Calculated properties

With r²SCAN+D3(BJ), we obtain for Ga3P2As (Cc) a calculated widest gap in the density of states around EF of 1.739 eV and a calculated energy gap between occupied and unoccupied states of 1.739 eV.
Calculations on AuCuIn4 (No. 123) with HSE06 hybrid DFT yield a density of states N(E) averaged over approximately EF ± 0.4 eV of 0.315 states/eV per atom.
With r²SCAN+D4, we obtain for the (010) surface of GaAl4P4As (Cm) (5.8 Å film) an IP of 5.7 eV.
Calculations on a neutral P interstitial in Ga4PAsSb2 (Amm2) (32-atom cell) with HSE06 hybrid DFT (remark: doubtful: a hybrid seldom loses a moment, so this one has probably kept a false state from its start) yield a calculated widest gap in the density of states around EF of 0.592 eV, a calculated energy gap between occupied and unoccupied states of 0.000 eV, a net spin magnetic moment per cell of 0.000 μ_B and a highest spin moment of any atom of 0.000 μ_B.
Calculations on a (11-20)-oriented film of GaAl3P3As (about 10 Å thick (on the ordered crystal's own axes), with N for the outermost As) with HSE06 hybrid DFT yield a calculated lowest direct band-gap energy E_dir of 2.732 eV.
Calculations on a neutral V(Mg) center (12-fold site) in MgPd4As2 (No. 1) (28-atom cell) with r2SCAN meta-GGA yield a density of states N(E) averaged over approximately EF ± 0.4 eV of 0.393 states/eV per atom.
Calculations on the (100) surface of Li2BaSiTe4 (I-42m) (7.5 Å film) with HSEsol yield a calculated electronic band gap of 2.4 eV.
With HSE06 hybrid DFT, we obtain for RbI3 (No. 62) a calculated electronic band gap of 2.8 eV.
Calculations on a (10-10)-oriented film of Zr3C2N (about 8 Å thick ({211} on the underlying cubic axes)) with DFT-LDA yield a density of states N(E) averaged over approximately EF ± 0.2 eV of 0.613 states/eV per atom.
Calculations on YMoN3 (No. 26) with SevenNet-l3i5 (machine-learned potential) yield a polycrystalline shear modulus in the Voigt-Reuss-Hill approximation of 43.91 GPa, a Hill Young's modulus EH of 115.4 GPa, a Hill-averaged Poisson ratio of 0.314, a longitudinal wave speed cL in a polycrystal of 5.385 km s⁻¹, a vt (polycrystal) of 2.802 km s⁻¹ and a Debye temperature derived from elastic moduli of 392.3 K.
Calculations on Al (No. 139) with DFT (PBEsol) yield a ρ of 2.760 g/cm^3. As measured, Al (fcc, Fm-3m) has a density of 2.7 g/cm³.
Calculations on Ga substituting for Ta in ferroelectric LiTaO3 (R3c) (25% Ga) with r²SCAN+D3(BJ)-ATM yield a net spin magnetic moment per cell of 2 μ_B and a highest spin moment of any atom of 0.610 μ_B.
With DFT (PBEsol), we obtain for the TbRu2P2(100) surface (No. 139) (4.0 Å film) an electron work function of 4.3 eV.
With MACE-MPA-0 (machine-learned potential), we obtain for Y2Ir3Rh (R-3m) a bulk modulus B0 of 183 GPa.
With N12, we obtain for IrNiSe4 (C2/m) a density of states N(E) averaged over approximately EF ± 0.4 eV of 0.500 states/eV per atom.
Calculations on the MgCoGe(100) surface (No. 129) (5.8 Å film) with r2SCAN meta-GGA yield a mean nearest-neighbour (NN) spacing of 2.446 Å, a vertical distance between the film's topmost and bottommost nuclei of 4.150 Å and a shortest interatomic distance of 2.297 Å.
Calculations on a Mg(V) center in LiVSe2 (No. 160) (1 in 7) with HSE06 hybrid DFT (remark: doubtful: it includes the strain energy of another functional's geometry) yield a ΔE_sub of -3.9 eV.
Calculations on inverse trirutile WV2O6 with HSE06 hybrid DFT (remark: doubtful: it includes the strain energy of another functional's geometry) yield a formation enthalpy of -2.5 eV per atom.
Calculations on NbRuAl2 (No. 123) with mBEEF yield a density of states N(E) averaged over approximately EF ± 0.4 eV of 0.553 states/eV per atom.
Calculations on the Rb2Na3Br5(010) surface (No. 12) (6.7 Å film) with DFT (PBEsol) yield a calculated lowest direct band-gap energy E_dir of 3.265 eV.
Calculations on a P(Zn) center (site 1 of 2) in α-Zn3V2O8 (1 in 6) with DFT (PBEsol) yield a net spin magnetic moment per cell of 3 μ_B and a highest spin moment of any atom of 0.938 μ_B.
With HSE06 hybrid DFT, we obtain for the Ba2Mg2Ga(001) surface (No. 15) (11.2 Å film) a density of states N(E) averaged over approximately EF ± 0.2 eV of 0.555 states/eV per atom.
With r²SCAN+rVV10, we obtain for a neutral Zn(Bi) center (site 1 of 2) in ZnBi2MnO6 (No. 146) (30-atom cell, from the pure elements) a defect formation enthalpy ΔHf of 1.1 eV.
With r2SCAN meta-GGA, we obtain for the ScAlGe(100) surface (No. 12) (8.2 Å film) a mean nearest-neighbour (NN) spacing of 2.644 Å, a vertical distance between the film's topmost and bottommost nuclei of 6.643 Å and a shortest interatomic distance of 2.542 Å.